Computed values

Compound & Case & Functional & Remark & Binding energy Eb of the hafnium 4f7/2 level with respect to the vacuum level of the surface without adsorbates (calibrated to one measured line) [eV] \\
\hline
OH-terminated m-HfO₂(1̄11) (terminal OH: 2.3 nm⁻², bridging OH: 2.3 nm⁻²) & surface Hf atom (bonded to 6 O, and to Cl of the adsorbate; 1.6 Å below the adsorbate-free surface's top heavy atom; one of 2 alike) beside intact adsorbed TaCl5, adsorption density 0.76 nm⁻² & HSE06 ΔSCF on r2SCAN+rVV10 geometries & its lab check passed, but had no case like this; its calibration, in a metal, may not carry over; a bond of the surface opens; less sure for a transition metal in a compound & 21.54 \\